Computed values

AlFeLa2O6 in No. 148, reaction: release_O2 / the RPA on a reaction (on r2SCAN's orbitals, with some energies from r2SCAN+U) (remark: from its rivals) / ΔE_RPA for O2 evolution: 6.42 eV per molecule